DFT results

formula	space group	case	functional	remark	result
Si	-	pair made of substitutional gallium and substitutional aluminum, N↑ − N↓ equivalent to 0 μB at q = 0 and 1 μB at q = -1	DD-r2SCAN	such values missed their lab check	energy released on relaxing charge state 0 from the equilibrium geometry of charge state -1 to its own 0.16 eV; Huang–Rhys factor on the q = 0 potential energy surface, starting from the q = -1 structure 8.2; effective phonon energy ħΩ in charge state 0, along the 0/-1 configuration coordinate 19 meV; energy released on relaxing charge state -1 from the equilibrium geometry of charge state 0 to its own 0.26 eV; Huang–Rhys factor on the q = -1 potential energy surface, starting from the q = 0 structure 8.9; effective phonon energy ħΩ in charge state -1, along the 0/-1 configuration coordinate 29 meV
orthorhombic HfO2	No. 29	carbon dopant on an oxygen site, on O bonded to 4 Hf at 2.18 Å on average, magnetization 0 μB per cell at charge +4 and 1 μB per cell at charge +3, not the lowest-energy form at charge +4	HSE06	it has rearranged away from the named sites; such values missed their lab check	energy released on relaxing charge state +4 from the equilibrium geometry of charge state +3 to its own 1.50 eV; Huang–Rhys factor on the q = +4 potential energy surface, starting from the q = +3 structure 48; effective phonon energy ħΩ in charge state +4, along the +4/+3 configuration coordinate 27 meV; energy released on relaxing charge state +3 from the equilibrium geometry of charge state +4 to its own 1.53 eV; Huang–Rhys factor on the q = +3 potential energy surface, starting from the q = +4 structure 42; effective phonon energy ħΩ in charge state +3, along the +4/+3 configuration coordinate 32 meV
AlN	-	arsenic dopant on an aluminum site, N↑ − N↓ equivalent to 0 μB at q = +2 and 1 μB at q = +1	HSE06	one charge is never the lowest (negative U); such values missed their lab check	energy released on relaxing charge state +2 from the equilibrium geometry of charge state +1 to its own 1.53 eV; Huang–Rhys factor on the q = +2 potential energy surface, starting from the q = +1 structure 19; effective phonon energy ħΩ in charge state +2, along the +2/+1 configuration coordinate 79 meV; energy released on relaxing charge state +1 from the equilibrium geometry of charge state +2 to its own 1.26 eV; Huang–Rhys factor on the q = +1 potential energy surface, starting from the q = +2 structure 19; effective phonon energy ħΩ in charge state +1, along the +2/+1 configuration coordinate 60 meV
GaN	-	pair made of an iron dopant on a gallium site and an aluminum dopant on a gallium site, N↑ − N↓ equivalent to 5 μB at q = 0 and 4 μB at q = -1	HSE06	such values missed their lab check	energy released on relaxing charge state 0 from the equilibrium geometry of charge state -1 to its own 0.56 eV; Huang–Rhys factor on the q = 0 potential energy surface, starting from the q = -1 structure 7.8; effective phonon energy ħΩ in charge state 0, along the 0/-1 configuration coordinate 67 meV; energy released on relaxing charge state -1 from the equilibrium geometry of charge state 0 to its own 0.54 eV; Huang–Rhys factor on the q = -1 potential energy surface, starting from the q = 0 structure 7.9; effective phonon energy ħΩ in charge state -1, along the 0/-1 configuration coordinate 63 meV
cubic diamond (C)	-	nitrogen–vacancy centre, N↑ − N↓ equivalent to 2 μB at q = -1 and 1 μB at q = -2	HSE06	such values missed their lab check	energy released on relaxing charge state -1 from the equilibrium geometry of charge state -2 to its own 0.11 eV; Huang–Rhys factor on the q = -1 potential energy surface, starting from the q = -2 structure 1.4; effective phonon energy ħΩ in charge state -1, along the -1/-2 configuration coordinate 77 meV; energy released on relaxing charge state -2 from the equilibrium geometry of charge state -1 to its own 0.11 eV; Huang–Rhys factor on the q = -2 potential energy surface, starting from the q = -1 structure 1.4; effective phonon energy ħΩ in charge state -2, along the -1/-2 configuration coordinate 79 meV
beta-Si3N4	-	pair made of the nitrogen vacancy and an aluminum dopant on a silicon site, N site with 3 Si ligands, mean bond length 1.74 Å, net spin moment 1 μB when the charge is -1 and 0 μB when it is -2	DD-r2SCAN	the pair isn't bound at some charges; such values missed their lab check	energy released on relaxing charge state -1 from the equilibrium geometry of charge state -2 to its own 0.94 eV; Huang–Rhys factor on the q = -1 potential energy surface, starting from the q = -2 structure 16; effective phonon energy ħΩ in charge state -1, along the -1/-2 configuration coordinate 49 meV; energy released on relaxing charge state -2 from the equilibrium geometry of charge state -1 to its own 0.96 eV; Huang–Rhys factor on the q = -2 potential energy surface, starting from the q = -1 structure 16; effective phonon energy ħΩ in charge state -2, along the -1/-2 configuration coordinate 54 meV
ordered Hf0.5Zr0.5O2	No. 7	pair made of the oxygen vacancy and a scandium dopant on a hafnium site, O site, 2 Hf + 2 Zr neighbours at a mean 2.19 Å, net moment 1 μB at charge 0 and 0 μB at charge -1, metastable form at charge 0	HISS	such values missed their lab check	energy released on relaxing charge state 0 from the equilibrium geometry of charge state -1 to its own 1.01 eV; Huang–Rhys factor on the q = 0 potential energy surface, starting from the q = -1 structure 26; effective phonon energy ħΩ in charge state 0, along the 0/-1 configuration coordinate 32 meV; energy released on relaxing charge state -1 from the equilibrium geometry of charge state 0 to its own 0.97 eV; Huang–Rhys factor on the q = -1 potential energy surface, starting from the q = 0 structure 25; effective phonon energy ħΩ in charge state -1, along the 0/-1 configuration coordinate 32 meV
monoclinic ZrO2	-	iridium dopant on a zirconium site, N↑ − N↓ equivalent to 0 μB at q = -1 and 1 μB at q = -2	r2SCAN	a lower electronic state was found; one charge is never the lowest (negative U); such values missed their lab check	energy released on relaxing charge state -1 from the equilibrium geometry of charge state -2 to its own 2.97 eV
cubic Y2O3	Ia-3	Sb on Y's site, on the Y site with 6 O neighbours at a mean 2.28 Å, net spin 0 μB at charge +2 and 1 μB at charge +1	HSE06	one charge is never the lowest (negative U); such values missed their lab check	energy released on relaxing charge state +2 from the equilibrium geometry of charge state +1 to its own 1.68 eV; Huang–Rhys factor on the q = +2 potential energy surface, starting from the q = +1 structure 27; effective phonon energy ħΩ in charge state +2, along the +2/+1 configuration coordinate 60 meV; energy released on relaxing charge state +1 from the equilibrium geometry of charge state +2 to its own 1.27 eV; Huang–Rhys factor on the q = +1 potential energy surface, starting from the q = +2 structure 24; effective phonon energy ħΩ in charge state +1, along the +2/+1 configuration coordinate 48 meV
low quartz (SiO2)	-	pair made of the oxygen vacancy and a carbon dopant on a silicon site, μ_tot(q = +1) = 1 μB, μ_tot(q = 0) = 0 μB, q = +1 in a metastable atomic configuration	r2SCAN	one charge is never the lowest (negative U); such values missed their lab check	energy released on relaxing charge state 0 from the equilibrium geometry of charge state +1 to its own 2.97 eV
4H-SiC	P63mc	C on Si's site next to Cl on C's site, on the hexagonal site of C and the quasi-cubic site of Si, net spin 1 μB at charge 0 and 0 μB at charge -1	HISS	the same atoms are lower as another defect; depends on the cell's size; such values missed their lab check	energy released on relaxing charge state 0 from the equilibrium geometry of charge state -1 to its own 0.64 eV; Huang–Rhys factor on the q = 0 potential energy surface, starting from the q = -1 structure 9.7; effective phonon energy ħΩ in charge state 0, along the 0/-1 configuration coordinate 61 meV; energy released on relaxing charge state -1 from the equilibrium geometry of charge state 0 to its own 0.52 eV; Huang–Rhys factor on the q = -1 potential energy surface, starting from the q = 0 structure 7.5; effective phonon energy ħΩ in charge state -1, along the 0/-1 configuration coordinate 63 meV
ZnO	-	platinum dopant on a zinc site, μ_tot(q = 0) = 0 μB, μ_tot(q = -1) = 1 μB, q = 0 in a metastable atomic configuration	HISS	such values missed their lab check	energy released on relaxing charge state 0 from the equilibrium geometry of charge state -1 to its own 0.96 eV; Huang–Rhys factor on the q = 0 potential energy surface, starting from the q = -1 structure 31; effective phonon energy ħΩ in charge state 0, along the 0/-1 configuration coordinate 27 meV; energy released on relaxing charge state -1 from the equilibrium geometry of charge state 0 to its own 1.09 eV; Huang–Rhys factor on the q = -1 potential energy surface, starting from the q = 0 structure 37; effective phonon energy ħΩ in charge state -1, along the 0/-1 configuration coordinate 26 meV